Relaxed structures from a DFT study of interstitial Be at the Ga core of the 30° Shockley partial in GaAs (F-43m)

They can include metastable forms and reference structures, such as a clean host or a free molecule. Learned potentials proposed many of the starting structures, and made any amorphous part.

The host after the guest has left (288 As and 288 Ga atoms), relaxed in r2SCAN:
576
Lattice="21.4436 -19.6645 0.9696 20.3312 19.6645 -0.8532 0 0 16.0337" pbc="T T T"
As 12.495 9.401 -0.359
Ga 28.723 10.215 -0.285
As 17.197 6.126 -0.182
As 24.152 6.114 -0.151
Ga 19.517 6.934 -0.15
Ga 26.458 6.928 -0.204
As 19.49 9.387 -0.162
As 26.427 9.379 -0.208
Ga 14.83 10.209 -0.232
Ga 21.806 10.2 -0.156
As 14.856 12.669 -0.204
As 21.913 2.843 -0.071
Ga 17.262 3.675 -0.117
Ga 24.219 3.662 -0.097
As 21.806 12.654 -0.121
Ga 17.188 13.481 -0.131
Ga 24.116 13.47 -0.149
As 24.138 15.924 -0.074
Ga 22.026 0.391 0.046
As 17.253 15.936 -0.045
Ga 19.583 16.771 -0.018
As 12.97 -0.463 0.143
Ga 15.215 0.407 0.054
Ga 26.861 -2.866 0.238
Ga 12.988 -2.925 0.289
As 29.295 -6.943 0.402
As 31.644 -3.592 0.396
Ga 10.73 -6.314 0.471
Ga 31.624 -6.073 0.496
As 10.758 -3.904 0.478
As 8.393 -7.015 0.597
Ga 6.101 -2.908 0.722
Ga 34 -2.815 0.862
As 6.141 -0.434 0.861
Ga 3.903 0.436 0.968
As 41.225 -0.43 1.101
Ga 38.935 0.405 1.162
As 4.22 2.878 1.206
As 34.164 -0.373 1.281
Ga 6.582 3.681 1.269
As 6.637 6.138 1.371
Ga 34.49 3.739 1.507
As 34.527 6.182 1.537
Ga 8.982 6.924 1.558
Ga 11.329 10.248 1.619
As 11.428 2.803 1.684
As 32.191 2.987 1.675
As 13.69 6.125 1.722
Ga 29.909 6.987 1.673
As 29.892 9.427 1.695
As 9.584 -0.629 1.766
Ga 13.744 3.669 1.799
Ga 27.681 3.669 1.85
As 27.622 6.126 1.791
Ga 16.018 6.939 1.807
As 16.002 9.395 1.786
As 22.962 9.381 1.844
Ga 18.327 10.206 1.839
Ga 25.272 10.193 1.805
As 25.264 12.645 1.836
As 18.433 2.85 1.911
As 25.383 2.847 1.911
Ga 20.746 3.663 1.921
As 20.68 6.116 1.863
Ga 22.993 6.928 1.854
As 18.341 12.662 1.876
Ga 20.66 13.48 1.895
As 23.219 -0.428 2.049
As 30.043 -0.415 1.955
Ga 25.52 0.394 2.009
As 20.711 15.936 1.978
Ga 23.026 16.767 1.96
As 16.278 -0.422 2.115
Ga 11.766 0.389 2.077
Ga 18.576 0.401 2.07
As 18.731 -16.796 2.21
Ga 21.042 -15.965 2.177
As 21.043 -3.693 2.191
Ga 16.41 -2.875 2.218
Ga 23.356 -2.879 2.193
As 21.107 -13.51 2.253
Ga 16.498 -12.677 2.313
Ga 23.426 -12.691 2.263
As 16.502 -10.227 2.336
As 23.45 -10.235 2.291
Ga 18.811 -9.413 2.292
Ga 25.774 -9.421 2.334
As 18.789 -6.96 2.275
As 25.768 -6.964 2.307
Ga 21.101 -6.146 2.259
As 14.117 -3.711 2.308
As 28.053 -3.686 2.285
Ga 30.373 -2.828 2.322
Ga 14.156 -6.166 2.354
Ga 28.093 -6.142 2.379
Ga 9.557 -3.018 2.409
Ga 32.171 0.646 2.377
As 30.45 -10.264 2.485
Ga 11.877 -9.449 2.468
As 11.862 -7.006 2.497
As 32.794 -6.94 2.536
Ga 7.234 -6.209 2.616
As 7.252 -3.764 2.671
Ga 7.495 0.408 2.748
Ga 35.136 -6.157 2.758
As 35.191 -3.699 2.844
Ga 37.547 -2.897 2.939
As 2.834 -0.432 2.977
Ga 0.55 0.413 3.038
As 37.791 -0.443 3.148
Ga 35.508 0.359 3.246
As 7.797 2.821 3.261
As 35.617 2.849 3.461
Ga 10.17 3.581 3.61
As 10.164 6.066 3.596
Ga 33.379 6.981 3.562
Ga 31.084 3.838 3.69
As 31.051 6.253 3.68
Ga 12.493 6.925 3.701
As 12.495 9.4 3.651
Ga 28.737 10.215 3.72
As 14.927 2.847 3.847
As 28.842 2.853 3.842
As 17.191 6.119 3.827
Ga 26.466 6.939 3.801
As 19.491 9.386 3.845
As 26.433 9.391 3.799
Ga 14.828 10.214 3.778
As 14.847 12.676 3.807
As 21.918 2.846 3.935
Ga 17.254 3.665 3.896
Ga 24.221 3.662 3.909
As 24.16 6.116 3.855
Ga 19.513 6.931 3.86
Ga 21.808 10.202 3.852
As 21.818 12.659 3.886
Ga 17.18 13.482 3.883
Ga 24.131 13.479 3.858
As 24.182 15.939 3.931
Ga 22.062 0.395 4.043
Ga 28.913 0.372 3.98
As 17.235 15.937 3.976
Ga 19.563 16.768 3.996
As 19.767 -0.425 4.065
As 26.627 -0.43 4.058
Ga 15.057 0.403 4.088
As 22.185 -16.79 4.175
Ga 17.579 -15.971 4.232
Ga 24.513 -15.959 4.186
As 17.578 -3.697 4.219
As 24.531 -3.699 4.221
Ga 19.879 -2.876 4.186
As 12.733 -0.443 4.2
As 17.64 -13.512 4.3
As 24.584 -13.504 4.27
Ga 19.949 -12.691 4.265
Ga 26.916 -12.691 4.334
As 19.965 -10.234 4.294
Ga 22.282 -9.418 4.291
As 15.328 -6.971 4.342
As 22.266 -6.964 4.272
Ga 24.586 -6.152 4.296
Ga 17.631 -6.149 4.281
Ga 12.941 -2.892 4.301
Ga 26.849 -2.874 4.254
As 13.05 -10.248 4.439
As 26.951 -10.23 4.352
Ga 15.35 -9.42 4.353
As 29.299 -6.94 4.41
As 31.66 -3.59 4.4
Ga 29.285 -9.413 4.461
Ga 10.672 -6.15 4.489
Ga 31.63 -6.073 4.502
As 10.638 -3.67 4.502
As 8.385 -7.001 4.605
Ga 6.17 -2.909 4.724
As 6.417 -0.445 4.819
Ga 34.041 -2.852 4.855
Ga 4.091 0.41 4.94
Ga 32.255 0.64 4.861
As 41.154 -0.432 5.13
Ga 38.866 0.408 5.204
As 4.25 2.866 5.204
As 34.38 -0.439 5.276
Ga 6.597 3.671 5.262
As 6.647 6.132 5.367
Ga 34.511 3.744 5.486
As 34.535 6.185 5.545
As 32.229 2.966 5.638
Ga 8.987 6.924 5.56
Ga 11.329 10.25 5.626
As 11.386 2.779 5.715
As 13.678 6.107 5.736
Ga 29.904 6.996 5.711
As 29.89 9.433 5.715
Ga 13.724 3.644 5.816
Ga 27.671 3.675 5.829
As 27.617 6.13 5.799
Ga 16.01 6.929 5.815
As 15.998 9.388 5.792
Ga 18.326 10.201 5.846
Ga 25.27 10.189 5.815
As 30.242 -0.359 5.949
As 18.439 2.85 5.917
As 25.376 2.847 5.92
Ga 20.75 3.663 5.928
As 20.683 6.115 5.869
Ga 22.995 6.926 5.859
As 22.961 9.379 5.851
As 25.258 12.639 5.851
As 18.344 12.657 5.88
Ga 20.664 13.479 5.898
Ga 18.594 0.401 6.042
Ga 25.483 0.394 6.048
As 20.718 15.935 5.976
Ga 23.034 16.774 5.953
As 16.303 -0.428 6.061
As 23.193 -0.431 6.076
As 18.716 -16.794 6.223
Ga 21.032 -15.963 6.189
As 21.04 -3.694 6.206
Ga 16.411 -2.88 6.211
Ga 23.351 -2.881 6.205
As 21.102 -13.507 6.263
Ga 16.504 -12.674 6.32
Ga 23.421 -12.683 6.273
As 16.504 -10.224 6.349
As 23.45 -10.228 6.299
Ga 18.812 -9.412 6.304
Ga 25.777 -9.413 6.344
As 18.788 -6.96 6.289
As 25.776 -6.955 6.316
Ga 14.161 -6.169 6.348
Ga 21.099 -6.147 6.271
As 14.12 -3.716 6.286
As 28.076 -3.667 6.29
Ga 30.402 -2.792 6.32
Ga 11.626 0.378 6.273
Ga 11.877 -9.452 6.443
As 11.865 -7.011 6.438
Ga 28.105 -6.128 6.386
As 30.451 -10.265 6.491
As 32.79 -6.939 6.547
Ga 7.229 -6.222 6.635
Ga 9.524 -3.016 6.627
As 7.226 -3.781 6.717
Ga 35.131 -6.154 6.778
As 35.176 -3.695 6.88
As 2.872 -0.424 6.916
Ga 7.351 0.428 6.949
Ga 37.527 -2.885 6.96
Ga 0.582 0.414 6.993
As 37.707 -0.425 7.204
As 9.517 -0.622 7.257
Ga 35.412 0.436 7.336
As 7.759 2.847 7.29
As 35.6 2.894 7.482
Ga 10.149 3.598 7.633
As 10.155 6.077 7.607
Ga 33.372 6.986 7.569
Ga 31.086 3.719 7.676
As 31.07 6.172 7.678
Ga 12.489 6.928 7.709
As 12.495 9.401 7.658
Ga 28.724 10.215 7.731
As 28.814 2.877 7.84
As 17.197 6.126 7.834
Ga 26.458 6.928 7.812
As 26.427 9.379 7.809
Ga 14.83 10.209 7.785
As 14.856 12.669 7.812
Ga 29 0.432 7.913
As 14.949 2.846 7.853
As 21.914 2.843 7.946
Ga 17.262 3.675 7.9
Ga 24.219 3.662 7.92
As 24.152 6.114 7.866
Ga 19.518 6.934 7.867
As 19.49 9.387 7.855
Ga 21.806 10.199 7.86
As 21.806 12.654 7.896
Ga 17.188 13.481 7.886
Ga 24.116 13.47 7.868
As 24.138 15.924 7.943
As 26.699 -0.418 8.034
As 17.253 15.936 7.972
Ga 19.583 16.771 7.999
As 19.724 -0.423 8.083
Ga 15.215 0.407 8.071
Ga 22.026 0.391 8.063
As 22.193 -16.79 8.174
Ga 17.579 -15.966 8.249
Ga 24.522 -15.962 8.184
As 17.561 -3.693 8.23
As 24.541 -3.692 8.227
Ga 19.866 -2.874 8.196
As 12.97 -0.463 8.16
As 17.639 -13.508 8.312
As 24.588 -13.507 8.27
Ga 19.949 -12.689 8.277
Ga 26.922 -12.701 8.335
As 19.969 -10.233 8.303
Ga 22.285 -9.416 8.301
As 22.272 -6.961 8.28
Ga 17.619 -6.147 8.291
Ga 24.592 -6.147 8.303
Ga 12.988 -2.925 8.306
Ga 26.861 -2.866 8.255
As 13.029 -10.229 8.448
As 26.952 -10.237 8.359
Ga 15.338 -9.419 8.362
As 15.313 -6.967 8.354
As 29.295 -6.943 8.419
As 31.644 -3.592 8.413
Ga 29.284 -9.417 8.468
Ga 10.73 -6.313 8.488
Ga 31.624 -6.074 8.513
As 10.758 -3.904 8.495
As 8.393 -7.015 8.614
Ga 6.101 -2.908 8.738
Ga 34 -2.814 8.879
As 6.141 -0.434 8.878
Ga 3.903 0.436 8.985
As 41.226 -0.43 9.118
Ga 38.936 0.404 9.179
As 4.221 2.878 9.223
As 34.163 -0.373 9.297
Ga 6.582 3.681 9.286
As 6.637 6.138 9.387
Ga 34.489 3.739 9.524
As 34.527 6.182 9.554
Ga 8.982 6.924 9.575
Ga 11.329 10.248 9.635
As 11.428 2.803 9.701
As 32.19 2.986 9.693
As 13.69 6.125 9.739
Ga 29.909 6.987 9.689
As 29.892 9.427 9.712
As 9.584 -0.629 9.783
Ga 13.744 3.669 9.816
As 27.622 6.126 9.808
Ga 16.018 6.939 9.824
As 16.002 9.395 9.803
Ga 25.272 10.193 9.822
As 18.434 2.85 9.928
As 25.383 2.847 9.928
Ga 20.746 3.663 9.938
Ga 27.68 3.67 9.868
As 20.68 6.116 9.88
Ga 22.993 6.928 9.871
As 22.962 9.381 9.86
Ga 18.327 10.206 9.856
As 25.264 12.645 9.853
As 18.341 12.662 9.893
Ga 20.661 13.48 9.911
As 30.043 -0.416 9.972
Ga 25.52 0.394 10.027
As 20.711 15.936 9.995
Ga 23.026 16.767 9.977
As 16.278 -0.422 10.132
As 23.219 -0.428 10.066
Ga 11.767 0.389 10.094
Ga 18.576 0.401 10.087
As 18.731 -16.796 10.227
Ga 21.042 -15.965 10.194
As 21.043 -3.693 10.208
Ga 16.409 -2.875 10.235
Ga 23.356 -2.878 10.21
As 21.107 -13.51 10.27
Ga 16.498 -12.677 10.33
Ga 23.426 -12.691 10.28
As 23.45 -10.235 10.308
Ga 18.811 -9.413 10.309
As 18.789 -6.96 10.292
As 25.768 -6.964 10.324
Ga 21.101 -6.146 10.275
As 14.117 -3.711 10.325
As 28.052 -3.686 10.302
Ga 30.373 -2.828 10.339
As 16.502 -10.227 10.353
Ga 25.774 -9.421 10.351
Ga 14.156 -6.166 10.37
Ga 28.093 -6.142 10.396
Ga 9.557 -3.018 10.426
Ga 32.17 0.646 10.395
As 30.45 -10.264 10.502
Ga 11.877 -9.449 10.485
As 11.862 -7.006 10.514
As 32.794 -6.941 10.553
Ga 7.235 -6.209 10.633
As 7.252 -3.764 10.688
Ga 35.136 -6.156 10.775
Ga 7.495 0.408 10.765
As 35.191 -3.699 10.861
Ga 37.547 -2.897 10.955
As 2.834 -0.432 10.994
Ga 0.55 0.413 11.055
As 37.791 -0.443 11.165
Ga 35.508 0.359 11.262
As 7.797 2.821 11.278
As 35.617 2.849 11.478
Ga 10.17 3.581 11.627
As 10.164 6.066 11.612
Ga 33.379 6.981 11.579
Ga 31.084 3.839 11.708
As 31.051 6.253 11.697
Ga 12.493 6.925 11.717
As 12.495 9.4 11.667
Ga 28.737 10.215 11.736
As 17.191 6.119 11.844
Ga 26.465 6.939 11.818
As 26.433 9.391 11.816
Ga 14.828 10.214 11.795
As 14.847 12.676 11.824
As 14.928 2.847 11.864
As 28.842 2.853 11.86
Ga 17.254 3.665 11.912
Ga 24.221 3.662 11.926
As 24.16 6.116 11.872
Ga 19.513 6.931 11.876
As 19.491 9.386 11.862
Ga 21.808 10.202 11.869
As 21.818 12.659 11.903
Ga 17.18 13.482 11.9
Ga 24.131 13.479 11.875
As 24.182 15.939 11.948
Ga 28.913 0.372 11.997
As 21.918 2.846 11.952
As 17.235 15.937 11.992
Ga 19.563 16.768 12.013
As 19.767 -0.425 12.082
As 26.627 -0.43 12.075
Ga 15.057 0.403 12.105
Ga 22.062 0.395 12.06
As 22.185 -16.79 12.192
Ga 17.579 -15.971 12.249
Ga 24.513 -15.959 12.203
As 17.578 -3.697 12.236
As 24.531 -3.699 12.238
Ga 19.879 -2.876 12.203
As 12.733 -0.442 12.216
As 17.64 -13.512 12.317
As 24.584 -13.504 12.287
Ga 19.949 -12.691 12.282
As 19.965 -10.234 12.31
Ga 22.282 -9.418 12.308
As 22.266 -6.964 12.289
Ga 24.586 -6.152 12.313
Ga 17.631 -6.149 12.298
Ga 12.941 -2.892 12.318
Ga 26.849 -2.874 12.271
Ga 26.916 -12.691 12.351
As 26.951 -10.23 12.369
Ga 15.35 -9.42 12.369
As 15.328 -6.971 12.359
As 29.299 -6.94 12.427
As 31.66 -3.59 12.417
As 13.05 -10.248 12.456
Ga 29.285 -9.413 12.478
Ga 10.672 -6.15 12.505
Ga 31.63 -6.073 12.518
As 10.638 -3.67 12.519
As 8.384 -7.001 12.622
Ga 6.17 -2.909 12.74
As 6.417 -0.445 12.836
Ga 34.041 -2.852 12.872
Ga 32.255 0.641 12.879
Ga 4.091 0.41 12.957
As 41.153 -0.432 13.147
Ga 38.866 0.408 13.221
As 4.249 2.866 13.221
As 34.38 -0.438 13.293
Ga 6.597 3.671 13.279
As 6.647 6.132 13.384
Ga 34.511 3.744 13.503
As 34.535 6.185 13.562
Ga 8.987 6.924 13.576
Ga 11.329 10.25 13.643
As 11.386 2.779 13.732
As 32.229 2.967 13.655
Ga 29.902 6.997 13.726
As 29.89 9.434 13.732
Ga 13.724 3.644 13.833
Ga 27.671 3.674 13.846
As 13.678 6.107 13.752
As 27.617 6.13 13.816
Ga 16.01 6.929 13.832
As 15.998 9.388 13.809
Ga 25.27 10.189 13.832
As 18.439 2.85 13.934
As 25.376 2.847 13.937
Ga 20.75 3.663 13.945
As 20.683 6.115 13.886
Ga 22.995 6.927 13.876
As 22.961 9.379 13.868
Ga 18.326 10.201 13.863
As 25.258 12.639 13.868
As 18.343 12.657 13.897
Ga 20.663 13.479 13.915
As 30.243 -0.359 13.965
As 20.718 15.935 13.993
Ga 23.034 16.774 13.97
As 16.303 -0.428 14.078
As 23.193 -0.431 14.093
Ga 18.594 0.401 14.059
Ga 25.483 0.394 14.065
As 18.716 -16.794 14.24
Ga 21.032 -15.963 14.206
As 21.04 -3.695 14.223
Ga 16.411 -2.88 14.228
Ga 23.351 -2.881 14.222
As 21.102 -13.507 14.28
Ga 16.504 -12.674 14.337
Ga 23.421 -12.683 14.29
As 23.45 -10.228 14.316
Ga 18.812 -9.412 14.321
As 18.788 -6.96 14.306
As 25.776 -6.955 14.332
Ga 21.099 -6.147 14.288
As 14.119 -3.716 14.303
As 28.076 -3.667 14.307
Ga 30.402 -2.792 14.337
Ga 11.626 0.378 14.29
As 16.504 -10.224 14.366
Ga 25.777 -9.414 14.361
Ga 14.161 -6.169 14.364
Ga 28.105 -6.128 14.402
As 30.451 -10.265 14.508
Ga 11.877 -9.452 14.459
As 11.865 -7.011 14.455
As 32.79 -6.939 14.564
Ga 9.524 -3.016 14.644
Ga 7.228 -6.222 14.652
As 7.226 -3.781 14.734
Ga 35.131 -6.154 14.795
As 35.176 -3.695 14.897
As 2.872 -0.424 14.933
Ga 37.527 -2.885 14.976
Ga 0.582 0.414 15.01
Ga 7.351 0.428 14.966
As 37.707 -0.425 15.221
As 9.517 -0.622 15.274
As 7.759 2.847 15.306
Ga 35.411 0.436 15.353
As 35.601 2.894 15.499
Ga 10.149 3.598 15.649
As 10.155 6.077 15.624
Ga 33.373 6.987 15.585
Ga 31.087 3.724 15.693
As 31.07 6.175 15.695
Ga 12.489 6.928 15.726
Ga 29 0.432 15.93
As 14.949 2.846 15.87
As 28.816 2.877 15.857
As 19.724 -0.424 16.1
As 26.7 -0.418 16.051
As 22.193 -16.79 16.191
Ga 24.522 -15.962 16.201
As 17.561 -3.693 16.247
As 24.541 -3.692 16.244
Ga 19.866 -2.875 16.213
Ga 17.579 -15.966 16.265
As 17.639 -13.508 16.328
As 24.588 -13.507 16.287
Ga 19.949 -12.689 16.294
As 19.969 -10.233 16.319
Ga 22.285 -9.416 16.318
As 22.272 -6.961 16.297
Ga 17.619 -6.147 16.308
Ga 24.592 -6.147 16.32
Ga 26.922 -12.701 16.352
As 26.952 -10.237 16.376
Ga 15.338 -9.419 16.379
As 15.312 -6.967 16.37
As 13.029 -10.228 16.465
Ga 29.284 -9.417 16.485
